Calculated properties

| Compound | Space group | System | Method | Energy relative to the unstrained cell [meV/atom] | Mean in-plane stress, positive in tension [GPa] |
|---|---|---|---|---|---|
| ZrTi₂VC₄ | C2/m | ε_biax = -1.2% in the (001) plane | PET-MAD-S 1.6 (machine-learned potential) | 5.074 | -6.524 |